{"compound": "La4O10", "space_group": "C2/m", "method": "r2SCAN meta-GGA", "V/N [Å3/atom]": 15.4}